First-principles data

Calculations on tetragonal potassium gallium hydride [P4$_2$/nmc] with r2SCAN yield an electron effective mass m* of 0.50 m0.
With r²SCAN+rVV10, we obtain for monoclinic Rb$_4$Sb$_2$S$_5$ [Cm] an electron effective mass m* of 1.40 m0.